{"formula": "Mo((CH3)3CN)2(N(CH3)2)2 adsorbed on Mo(111)", "xc": "detailed balance with unit sticking on rev-vdW-DF2", "remark": "this method missed its lab check on binding energies; some starts fell apart, so it may be short-lived", "base-10 logarithm of the desorption rate constant in s⁻¹ at 200 °C": -26.9, "base-10 logarithm of the desorption rate constant in s⁻¹ at 300 °C": -17.9, "base-10 logarithm of the desorption rate constant in s⁻¹ at 400 °C": -11.7}
{"formula": "CH3CH2NHCH3 on Ru(10-15)", "xc": "detailed balance with unit sticking on optB88-vdW//rev-vdW-DF2", "remark": "the same calculation in rev-vdW-DF2 missed its lab check on binding energies", "base-10 logarithm of the desorption rate constant in s⁻¹ at 200 °C": -1.0, "base-10 logarithm of the desorption rate constant in s⁻¹ at 300 °C": 2.2, "base-10 logarithm of the desorption rate constant in s⁻¹ at 400 °C": 4.4}
{"formula": "MoF4 on the Mo/Si-terminated (110) surface of tetragonal MoSi2", "xc": "detailed balance with unit sticking on rev-vdW-DF2", "remark": "this method missed its lab check on binding energies", "base-10 logarithm of the desorption rate constant in s⁻¹ at 200 °C": -23.2, "base-10 logarithm of the desorption rate constant in s⁻¹ at 300 °C": -15.9, "base-10 logarithm of the desorption rate constant in s⁻¹ at 400 °C": -10.8}